Calculated properties

## (010) Mo$_{2}$RuTe$_{4}$ surface (P$\bar{1}$), 13.9 Å thick film
DFT-PBEsol results
calculated minimum direct band gap: 0.282 eV

## Ta2WMoSe8 (P3m1)
HSE06+D3(BJ) results
electronic DOS in a window of about ±0.4 eV centered on the Fermi energy: 0.286 states/eV per atom

## Sr$_{2}$OTe (Cmcm)
HISS results
calculated band gap E$_{g}$: 2.64 eV

## (110) BaPt$_{2}$Sb$_{2}$ surface (C2/m), 4.8 Å thick film
MACE-MPA-0 (machine-learned potential) results
specific surface energy: 0.47 J/m^2